DFT results

LaAlO₃ in the amorphous state, reaction La-O + NH3 → La-NH2 + H-O of one molecule with one La-O bond, at the barrier top, for one 2.28 Å bond chosen for a low TS, joining the attacked La (6 O neighbours) and the leaving O (3 La neighbours, at 103° and 114° to the bond)
functional: r2SCAN+rVV10
remark: a learned potential made the glass; other bonds change too; the attacked bond doesn't fully break
Bader charge of the attacked La: 2.13 e
Bader charge of the leaving O: -1.36 e
Bader charge of the molecule's N: -1.55 e
Bader charge of the transferred H: 0.55 e